First-principles data

a Σ5(210) GB in Cu with interstitial C at site 1 was studied in LDA (SIESTA, unrelaxed, basis: double-ζ polarised, transmission mesh ang: 130), where its specific resistance γR equals 0.5962 fΩ m².

a Σ3(110) twist grain boundary in Mo with S substituted at both the loose site and the tight site was studied in r2SCAN (CP2K, on a learned potential's structure), where its specific resistance γR equals 0.9416 fΩ m².

Within r2SCAN (CP2K, on a learned potential's structure), the Σ3(112) grain boundary of molybdenum with solute O in interstice 3 is found to have a specific resistance γR of 1.312 fΩ m².

a (10-15) ruthenium grain boundary with the atom at its small-volume site removed was studied in LDA (SIESTA, on a learned potential's structure, single-ζ), where its specific resistance γR equals 0.6864 fΩ m².

Within r2SCAN (our DFT code, on a learned potential's structure), a Σ3(111) grain boundary in Mo is found to have a specific resistance γR of 0.7579 fΩ m².

Within LDA (SIESTA, on a learned potential's structure, single-ζ), a Σ11(113) grain boundary in Cu with S in hole 1, in a 2-fold cell is found to have a specific resistance γR of 0.9219 fΩ m².

the Ir Σ9(114) grain boundary was studied in LDA (CP2K, unrelaxed, minimal basis), where its specific resistance γR equals 0.4056 fΩ m².

Within r2SCAN (CP2K, on a learned potential's structure), a Σ9(114) grain boundary in Cu, second form is found to have a specific resistance γR of 0.1055 fΩ m².